| crystal | space group | case | method | remark | result |
|---|---|---|---|---|---|
| gallium arsenide | - | S–Ga defect pair (S$_{As}$–Ga$_{As}$), charge +1, Cs symmetry, atom: the defect's S, with 4 Ga as neighbours | r²SCAN | the ground state's spin is unsure | largest principal self-force constant with all other atoms frozen 7.04 eV/Å²; intermediate principal value of the onsite force-constant tensor Φ$_{ii}$ (all other atoms clamped) 6.68 eV/Å²; lowest eigenvalue of the single-atom Hessian (all other atoms frozen) 6.22 eV/Å² |
| 2H-tungsten disulfide | No. 194 | H–Nb defect pair (H$_{i}$–Nb$_{W}$), 2H polytype, at the measured lattice, charge 0, C2v symmetry, atom: the defect's H, with 2 W and 1 Nb as neighbours | r²SCAN | - | largest principal self-force constant with all other atoms frozen 9.65 eV/Å²; intermediate principal value of the onsite force-constant tensor Φ$_{ii}$ (all other atoms clamped) 9.35 eV/Å²; lowest eigenvalue of the single-atom Hessian (all other atoms frozen) 2.07 eV/Å²; harmonic zero-point energy difference (H minus D) 71 meV |
| cubic Y2O3 | Ia-3 | interstitial O, charge +2, C1 symmetry, atom: the defect's O, with 2 O and 3 Y as neighbours | r²SCAN | - | largest principal self-force constant with all other atoms frozen 27.1 eV/Å²; intermediate principal value of the onsite force-constant tensor Φ$_{ii}$ (all other atoms clamped) 14.2 eV/Å²; lowest eigenvalue of the single-atom Hessian (all other atoms frozen) 3.37 eV/Å² |
| zinc selenide | - | vacancy–N defect pair (V$_{Se}$–N$_{Se}$), charge -1, Cs symmetry, atom: the defect's N, with 4 Zn as neighbours | r²SCAN | the structure may be metastable in r2SCAN | largest principal self-force constant with all other atoms frozen 16.6 eV/Å²; intermediate principal value of the onsite force-constant tensor Φ$_{ii}$ (all other atoms clamped) 13.5 eV/Å²; lowest eigenvalue of the single-atom Hessian (all other atoms frozen) 12.3 eV/Å² |
| HZO | No. 7 | N–La defect pair (N$_{O}$–La$_{Hf}$), polar orthorhombic phase, Hf and Zr in alternate (001) planes, charge +2, at a 4-fold site of O, C1 symmetry, atom: the defect's N, with 2 O, 1 Hf, 1 Zr and 1 La as neighbours | r²SCAN | - | largest principal self-force constant with all other atoms frozen 31.8 eV/Å²; intermediate principal value of the onsite force-constant tensor Φ$_{ii}$ (all other atoms clamped) 24.0 eV/Å²; lowest eigenvalue of the single-atom Hessian (all other atoms frozen) 15.0 eV/Å² |
| indium phosphide | - | vacancy–Be defect pair (V$_{P}$–Be$_{In}$), charge +2, C3v symmetry, atom: the defect's Be, with 3 P as neighbours | r²SCAN | the defect has a further local mode, which wasn't calculated; further local modes may be missing | largest principal self-force constant with all other atoms frozen 8.93 eV/Å²; intermediate principal value of the onsite force-constant tensor Φ$_{ii}$ (all other atoms clamped) 8.92 eV/Å²; lowest eigenvalue of the single-atom Hessian (all other atoms frozen) 3.54 eV/Å² |
| 4H-silicon carbide | - | F–Be defect pair (F$_{i}$–Be$_{Si}$), 4H polytype, charge 0, Cs symmetry, atom: the defect's Be, with 1 F and 2 C as neighbours | r²SCAN | - | largest principal self-force constant with all other atoms frozen 21.6 eV/Å²; intermediate principal value of the onsite force-constant tensor Φ$_{ii}$ (all other atoms clamped) 19.6 eV/Å²; lowest eigenvalue of the single-atom Hessian (all other atoms frozen) 4.57 eV/Å² |
| cuprite (cuprous oxide) | - | H–Na defect pair (H$_{i}$–Na$_{Cu}$), charge +1, C1 symmetry, atom: the defect's H, with 1 O and 1 Na as neighbours | r²SCAN | the structure may be metastable in r2SCAN | largest principal self-force constant with all other atoms frozen 39.6 eV/Å²; intermediate principal value of the onsite force-constant tensor Φ$_{ii}$ (all other atoms clamped) 2.59 eV/Å²; lowest eigenvalue of the single-atom Hessian (all other atoms frozen) 1.74 eV/Å²; harmonic zero-point energy difference (H minus D) 84 meV |
| zircon-type ZrSiO$_4$ | - | H–H defect pair (H$_{i}$–H$_{i}$), charge 0, C2 symmetry, atom: one of the defect's two H, with 1 H and 1 Zr as neighbours | r²SCAN | - | largest principal self-force constant with all other atoms frozen 37.3 eV/Å²; intermediate principal value of the onsite force-constant tensor Φ$_{ii}$ (all other atoms clamped) 3.69 eV/Å²; lowest eigenvalue of the single-atom Hessian (all other atoms frozen) 2.31 eV/Å²; harmonic zero-point energy difference (H minus D) 74 meV |